SrCa3O4 (Pm-3m)
functional: PET-OMat-S (machine-learned potential)
mixing enthalpy with respect to Fm-3m SrO and Fm-3m CaO: 39.84 meV per atom